Computed values

- (11-20)-oriented Co2AgAl surface in P-6m2, 5.3 Å film: HSE06 calculated band gap 0.0 eV
- ZrSe2I2, point defect As_Se (site 1 of 2) in a sheet, 1 in 12: WC ionization energy 5.2 eV
- Zn2AlNO2 in Cmc2_1, point defect Pb_Al, 1 in 6: r2SCAN+rVV10 net spin moment of the cell 0.926 μB, largest spin moment on one atom 0.203 μB
- LiBaSr3Bi3O12 in R-3m: mBJ electron effective mass 0.46 electron masses
- InGa2Al3P6 in P1, Ge substituting for Ga, 1 in 6: PBEsol substitution energy 1.5 eV
- kermesite (Sb2OS2) in P-1: HSE06+D3(BJ) calculated band gap 1.9 eV
- (10-10)-oriented YAu4Zn3 surface in R-3m, 6.4 Å film: N12 (remark: doubtful: it includes the strain energy of another functional's geometry) surface energy 1.1 J/m²
- Ba2InPbP in P2_1/m: r2SCAN volume 38 Å³ per atom
- Pt4AgZn5 in P4/mmm, neutral Zn vacancy (site 2 of 3), 40-atom cell, from the pure elements: PBEsol formation energy 1.1 eV
- (101)-oriented Li2CuSn2 surface in I4_1/amd, 8.6 Å film: r2SCAN surface energy 0.7 J/m²
- Ti4CoIr3As4 in P-43m: SevenNet-l3i5+D3(BJ) (machine-learned potential) transverse speed of sound in a polycrystal 1.853 km/s, elastic Debye temperature 244.4 K
- TiSn3S8 in P3m1, neutral point defect V_S (site 1 of 8), 48-atom cell: r2SCAN+D3(BJ) (remark: doubtful: the run may have ended in a false, metastable or unconverged electronic or spin state) calculated widest gap near the Fermi level 0.581 eV, calculated gap between filled and empty levels 0.000 eV